DFT results

crystal	symmetry	case	method	remark	volume [Å³ per atom]
Cd$_{6}$S$_{5}$Te	Cm	-	DFT (PBEsol)	-	26.1
ZnPd$_{6}$Hf	P4/mmm	-	mBEEF	-	14.9
AlIn$_{3}$As$_{4}$	Pm	-	WC	-	27.1
AlGa$_{2}$NAs$_{2}$	I$\bar{4}$m2	-	r2SCAN meta-GGA	-	18.4
CaBaAs$_{2}$	P$\bar{6}$m2	+1% uniaxial strain along [1-100]	SG4	-	30.5
Al$_{3}$Zn$_{3}$SbAs$_{2}$Se$_{3}$	Cm	-	r2SCAN+D3(BJ)-ATM	-	23.6
NbVSiGe	Pmm2	-	HSE06 hybrid DFT	-	14.9
GaSn	P-6m2	-	rMS-RPBEl	-	23.0
AgCuBa$_{2}$O$_{8}$	P1	-	LDA+U	doubtful: it relaxed to a cell whose proportions differ from the given one's by over 8%	14.1
Ta2WMo	Fm-3m	-	HSE06 hybrid DFT	-	16.6
Mo$_{5}$W$_{3}$	C2	-	EAM (force field)	-	15.8
PbCdF$_{6}$	R$\bar{3}$	-1.5% biaxial strain in the (0001) plane	DFT (PBEsol)	-	16.0